Relaxed structures from a DFT study of the aqueous cleavage of the Si-P bond of Si(OH)3-PH2 (a cluster model of phosphorus-doped silicon) by OH⁻; 3 further explicit waters

They can include metastable forms and fragments. Learned potentials proposed many of the starting structures.

The reactants' complex (12 H, 7 O, 1 P and 1 Si atoms, charge -1, singlet), relaxed in B3LYP-D4 in a continuum of water:
21
pbc="F F F"
O -1.593 0.511 -1.487
Si -0.245 0.677 -0.537
O -0.19 -0.311 0.713
O -0.31 2.288 -0.154
P 1.664 0.368 -1.746
O 1.542 2.934 1.776
O 1.253 0.413 2.763
O -0.974 -2.771 0.348
O -2.083 -2.138 -2.056
H -1.796 -0.415 -1.766
H 0.672 0.1 1.992
H 0.363 2.593 0.503
H 1.229 0.987 -2.95
H 1.347 -0.952 -2.171
H 2.438 3.015 1.417
H 0.676 0.403 3.54
H 1.518 2.043 2.214
H -1.644 -2.968 1.02
H -0.671 -1.822 0.537
H -1.699 -2.479 -1.205
H -1.498 -2.477 -2.75

The products' complex (12 H, 7 O, 1 P and 1 Si atoms, charge -1, singlet), relaxed in B3LYP-D4 in a continuum of water:
21
pbc="F F F"
O 0.891 0.666 2.255
Si 0.601 -0.823 1.601
O -1.016 -1.207 1.768
O 1.355 -1.803 2.711
P -2.277 0.443 -0.963
O 1.09 -0.976 0.099
O 1.394 1.045 -1.494
O -0.032 -2.703 -1.54
O 0.652 2.75 0.476
H 0.784 1.439 1.649
H -1.576 -0.86 1.048
H -1.692 0.013 -2.181
H -1.793 1.773 -1.045
H -3.552 0.729 -1.517
H 1.267 -2.757 2.57
H 2.336 1.11 -1.705
H 1.307 0.238 -0.881
H 0.378 -2.043 -0.9
H -0.758 -2.218 -1.958
H -0.28 2.968 0.323
H 0.922 2.216 -0.318

An intermediate (12 H, 7 O, 1 P and 1 Si atoms, charge -1, singlet), relaxed in B3LYP-D4 in a continuum of water:
21
pbc="F F F"
O 0.984 -0.828 0.816
Si -0.682 -0.87 0.427
O -0.576 -2.469 -0.31
O -1.149 -0.214 -1.079
P -2.236 -1.726 1.884
O -0.892 0.761 1.133
O 1.074 -0.006 -2.812
O 0.286 2.918 0.029
O 2.374 1.151 -0.568
H 1.413 -1.672 0.609
H -0.26 -2.448 -1.226
H -1.358 0.73 -1.034
H -1.831 -1.067 3.075
H -1.615 -2.962 2.197
H -0.692 0.797 2.079
H 0.24 -0.149 -2.315
H 1.648 0.421 -2.138
H -0.251 3.17 -0.737
H -0.19 2.141 0.435
H 1.972 0.431 -0.027
H 1.739 1.892 -0.438

An intermediate (12 H, 7 O, 1 P and 1 Si atoms, charge -1, singlet), relaxed in B3LYP-D4 in a continuum of water:
21
pbc="F F F"
O 3.146 1.305 -0.448
Si 1.517 1.092 -0.456
O 0.962 2.552 -0.914
O 1.013 -0.029 -1.532
P -2.156 0.18 0.871
O 1.036 -2.586 -0.716
O -1.714 2.847 -0.938
O -0.323 -2.461 1.645
O 1.083 0.648 1.064
H 3.701 0.551 -0.199
H -0.024 2.681 -0.965
H 1.031 -0.983 -1.245
H -2.824 -0.772 0.048
H -3.136 0.158 1.903
H 0.563 -2.596 0.156
H -2.11 2.687 -1.809
H -1.994 2.061 -0.384
H -0.888 -1.648 1.502
H -0.961 -3.182 1.767
H 1.939 -2.876 -0.516
H 0.139 0.372 1.167
